Simulation summary

| Crystal | Space group | Method | Drude plasma energy ħΩ_p [eV] | r.m.s. Fermi speed [×10⁵ m/s] | λ × ρ0 [×10⁻¹⁶ Ω m²] | ħω_p,min [eV] | Highest plasma frequency ωp in any direction [eV] | ρλ along the most favorable axis [×10⁻¹⁶ Ω m²] |
|---|---|---|---|---|---|---|---|---|
| intermetallic Ca4PdSn | C2/c, no. 15 | r2SCAN | 1.97 | 2.96 | 40.3 | 1.70 | 2.19 | 34.2 |
| manganese gold zinc nitride Mn4AuZnN2 | Amm2, no. 38 | r2SCAN | 2.86 | 4.05 | 26.7 | 1.35 | 3.98 | 13.9 |
| intermetallic ScTi2 | Pmmn, no. 59 | r2SCAN | 2.11 | 2.27 | 27.5 | 2.01 | 2.17 | 24.3 |
| intermetallic Au2CuAl | I-4m2, no. 119 | r2SCAN | 6.77 | 10.7 | 11.9 | 5.58 | 7.29 | 10.6 |